formula, symmetry, system, method, remark, result
amorphous Ga2O3, -, "O atom (bonded to 3 Ga; 3.91 Å from the defect) at interstitial H (charge -1; as a hydroxyl; nearest metals Ga at 2.4 Å, Ga at 2.6 Å, Ga at 3.0 Å, Ga at 3.4 Å and Ga at 3.4 Å)", DFT (r2SCAN), "not checked against measurements; a learned potential made the glass; metals trap two of the electrons; includes a lasting rearrangement of the glass; without the cell's charged background, about 0.2 eV higher per unit of positive charge; with the core hole its sign may differ", initial-state O 1s binding-energy shift (relative to its element's mean in the defect-free film) 0.43 eV; initial-state O 1s binding-energy shift (relative to the same atom without the defect) -0.17 eV
Al(CH3C(O)CHC(O)CH3)(CH3) adsorbed at the Al/Ru-terminated (110) face of RuAl, -, acac: acetylacetonate, rev-vdW-DF2, -, Al-C bond length within the adsorbate 1.96 Å; longest C-C bond length within the adsorbate 1.51 Å; longest Al-O bond length within the adsorbate 1.89 Å; longest C-O bond length within the adsorbate 1.42 Å; C-H bond length within the adsorbate 1.21 Å
activated complex through which ReF6 and AlI3 exchange ligands in the gas phase to form ReF5I and AlFI2, -, "doublet path, step 2 of 2", ωB97X-D3(BJ), -, Re-F distance (bond that the reaction breaks) 2.48 Å; Re-F Mayer bond order (bond that the reaction breaks) 0.18; Al-I distance (bond that the reaction breaks) 2.71 Å; Al-I Mayer bond order (bond that the reaction breaks) 0.52; Re-I distance (bond that the reaction forms) 2.66 Å; Re-I Mayer bond order (bond that the reaction forms) 0.92
"hydroxylated wurtzite ZnO(10-10) (OH_t 3.0 nm⁻², OH_br 3.0 nm⁻², H2O 3.0 nm⁻²)", -, "surface Zn atom (bonded to 3 O, and to 3 F of the adsorbate; 1.5 Å below the adsorbate-free surface's top heavy atom) beside reacted MoF6 (turned into F6MoO (with O from the slab, on Zn)), coverage 0.75 per nm²", r2SCAN on r2SCAN+rVV10 geometries, other products may be lower, "Bader charge of Zn (ground state) 1.39 e; Bader charge of Zn (with the core hole, counting its charge) 2.01 e"
decomposition of surface-bound (CH3)3CNH2 to surface-bound CH3C(CH2)(CH3)NH2 and H on Mo(110) with 10.7 coadsorbed F atoms per nm², -, 1.12 nm² cell, RPBE//rev-vdW-DF2, "the layer has a lower arrangement that the search missed; the layer rearranges into a higher form than its reference, and a lower one may exist", "energy of the transition state less that on the clean surface, both relative to the gas 0.37 eV"
wurtzite GaN, P63mc, "interstitial Fe, charge +3, 5 unpaired electrons, no free-carrier scattering, 1e20 defects/cm³", PBEsol (partly with r2SCAN force constants) + T-matrix and Boltzmann transport, the same calculation in r2SCAN missed its lab check on dopants that give free carriers; the defect's scattering is probably a little low; leaves out scattering by the defect's spin or reorientation, mean phonon-defect scattering rate (1 THz) 0.10 ns⁻¹; mean phonon-defect scattering rate (1.5 THz) 0.64 ns⁻¹; mean phonon-defect scattering rate (2 THz) 2.9 ns⁻¹; mean phonon-defect scattering rate (3 THz) 100 ns⁻¹; mean phonon-defect scattering rate (4 THz) 130 ns⁻¹; mean phonon-defect scattering rate (6 THz) 130 ns⁻¹
NbN, P-6m2, "dissolved Ta, rich limits set by the pure elements or spontaneous vacancies, ignoring other compounds", PBEsol on r2SCAN geometries, the same calculation in r2SCAN missed its lab check, "equilibrium activation energy of diffusion by Nb vacancies, from its most stable site (Nb-rich) 6.87 eV; equilibrium activation energy of diffusion by Nb vacancies, from its most stable site (N-rich) 4.21 eV"
"dehydrated a-SiO2 surface carrying free OH groups (1.4 per nm²) alongside strained, exposed Si atoms", -, "C atom (bonded to 2 C and Si) of intact adsorbed SiPh(OMe)3, coverage 0.69 per nm²", HSE06 ΔSCF on r2SCAN+rVV10 geometries, "not checked against measurements; one small patch, and a learned potential made the glass; the surface is metastable, as it has a lower form; at best metastable, as a reacted form is lower", core-level C 1s binding-energy shift (relative to C bonded to 2 C and Si in gaseous SiPh(OMe)3) 0.88 eV
"single tantalum adatom at the B-type step edge, with its triangular microfacet, on osmium (0001)", -, -, RPBE, the same calculation in r2SCAN+rVV10 missed its lab check on barriers, "hopping barrier on the upper terrace 0.598 eV; hopping barrier along the step's foot 0.856 eV; barrier for descending the step by a hop, from its upper edge 1.054 eV; Ehrlich-Schwoebel barrier by a hop (descent saddle less terrace saddle) 0.625 eV; barrier for descending the step by exchange, from its upper edge 1.071 eV; Ehrlich-Schwoebel barrier by exchange (descent saddle less terrace saddle) 0.642 eV"
hydrogen-terminated silicon (111) surface with a single hydrogen atom on every outermost silicon atom, -, "ordered monolayer of the alkene C13H27N (Si-H* + R-CH=CH2 → Si-CH2CH2R*, R = 11-aminoundecyl)", optB88-vdW on rev-vdW-DF2 geometries, "not checked against measurements; a small difference, which magnifies errors", "reaction energy per added molecule (on going from 3.13 to 3.91 per nm², negative if favourable) -3.4 eV; reaction energy per added molecule (on going from 3.91 to 5.21 per nm², negative if favourable) -0.3 eV"
HF-induced splitting of GeH(SiH3)2-OH (SiGe model cluster) at its Ge–O bond with H3O⁺ as co-reactant under aqueous conditions, -, "3 further explicit waters, etchant at 1 mol/L, its parts already together, associative path", PBE0-D3(BJ)/SMD//B3LYP-D4, "this method missed its lab check; the change with temperature is unreliable; rough, as its top isn't a saddle", "log10 of the Eyring rate per bond in s⁻¹ (80 °C, 1 mol/L of preassociated etchant) 9.0"
2H-WSe2, P6_3/mmc, "Ta dopant on a W site complexed with a N dopant on a Se site (TaW–NSe), 2H polytype, at the measured lattice, charge 0, Cs symmetry, local vibrational mode: the 3rd highest of 4", DFT (r2SCAN), -, isotope shift of the harmonic wavenumber (¹⁵N in place of ¹⁴N at the defect's N) -18.3 cm-1
Ga-site vacancy close to the SiO2/GaN(1-100) interface, -, "4.3 Å into the GaN from interface 2, at a site bonded to 4 N, Fermi level at the VBM of GaN, against α-Ga", HISS, one site in one model; the defect moves or rebonds away from this site; not converged with the cell's size; a hybrid's energy for a metal is a doubtful reference; not checked against measurements, formation energy (charge +4) 4.01 eV; formation energy (charge +3) 4.42 eV; formation energy (charge +2) 5.99 eV
α-MoO3, Pnma, Ar in an interstitial position (Ar_i), DD-RSH-CAM, a lower state may be missing; the carriers may be the host's own; a charge may not be stable; the guest may have taken a host atom's site; this method missed its lab check, transition level above valence band (0/-1) 3.69 eV; transition level below conduction band (0/-1) 0.97 eV
monoclinic HfO2, P21/c, "Lu on Hf's site next to Nb on Hf's site, charge -1, spin 1/2, about C1 symmetry, nucleus: Hf with 7 O at 2.06 to 2.25 Å, 3.44 Å from the atom with the most spin", PBEsol on HSE06 geometries, -, net spin on the atom (in its Voronoi cell) 0.010 electrons
amorphous In-Ga oxide (In:Ga = 1:5), -, "Ga atom (bonded to 4 O; 3.24 Å from the defect) at an O vacancy with two H 4.0 and 5.8 Å away (charge +2; as one H on metal and a hydroxyl; the missing O was bonded to 3 Ga; the metals nearest to the vacant site are Ga at 2.1 Å, Ga at 2.2 Å, Ga at 2.6 Å, Ga at 2.8 Å and Ga at 3.0 Å)", DFT (r2SCAN), such values missed their lab check; a learned potential made the glass; includes a lasting rearrangement of the glass, quadrupole coupling C_Q of ⁷¹Ga -13.4 MHz; field-gradient asymmetry η 0.47
tetragonal (P42/nmc) HfO2 with Se on 1.56% of the anion sites, -, "stress-free, Hf32O63Se cell", DFT-PBEsol, "the same calculation in r2SCAN+rVV10 missed its lab check; the tetragonal cell is distorted, and is tetragonal only on average", energy relative to the polar Pca21 phase 62.3 meV per formula unit
"SiHCl3 on the Co-precovered (20.5 atoms nm⁻²), Co/Si-terminated CoSi(100) surface", -, 1.17 nm² cell, rev-vdW-DF2, this method missed its lab check on clean surfaces; it may split as it lands; a pose with a barely broken bond is lower; an adsorbed state may be short-lived; it binds differently on the clean surface, change in adsorption energy from the clean surface (positive if weaker) 0.51 eV
the reaction SiH2CH3* → SiHCH3* + H* on Si-terminated HfSi(210) (axes b < c < a), -, -, optB88-vdW//rev-vdW-DF2, the same calculation in rev-vdW-DF2 missed its lab check, activation barrier from the adsorbed reactant 0.30 eV
Ta2C, P-3m1, "vacancy-mediated migration of Sn, on Ta's site, paired with a vacancy of Ta, rich limits set by the pure elements or spontaneous vacancies, ignoring other compounds", PBEsol on r2SCAN geometries, the same calculation in r2SCAN missed its lab check; diffusion in real samples may be far faster, activation energy of diffusion with equilibrium vacancies (Ta-rich) 8.75 eV; activation energy of diffusion with equilibrium vacancies (C-rich) 7.75 eV
SiICH3 on a tetragonal MoSi2(110) surface terminated by both Mo and Si atoms, -, -, optB88-vdW//rev-vdW-DF2, "the same calculation in rev-vdW-DF2 missed its lab check; some starts fell apart, so it may be short-lived", "formation energy (against CH4(g), SiH4(g), HI(g) and H2(g)) -1.80 eV"
the first intermediate in the aqueous oxidation of the Si-Si bond of Si(OH)3-Si(SiH3)3 (a cluster model of silicon) by peracetic acid, -, "3 further explicit waters, etchant at 1 mol/L, multistep oxidation; at this point: adduct", B3LYP-D4/C-PCM, -, Si-Si distance (bond to the leaving group) 2.377 Å
IrSi, Pnma, "Ar_i diffusion, on the way Ar takes a site of Si and pushes that atom out", RPBE on rescaled r2SCAN geometries, "not checked against measurements; the small cell strains the interstitial, raising its energy; the small cell strains the saddle, raising its energy; a lower path may have been missed", migration barrier for diffusion within the (001) plane (without zero-point energy) 2.87 eV; migration barrier for diffusion within the (001) plane (with zero-point energy from r2SCAN) 2.87 eV
"Se vacancy with one Cl atom added, near the a-HfO2/ML-WSe2 interface", -, 1.6 Å into the monolayer WSe2 from interface 1, r2SCAN+rVV10, one site in one model; its depth differs with its charge; the same calculation in HSE06 missed its lab check, transition level above valence band of monolayer WSe2 (+1/-1) 0.76 eV; transition level above valence band of monolayer WSe2 (-1/-2) 1.06 eV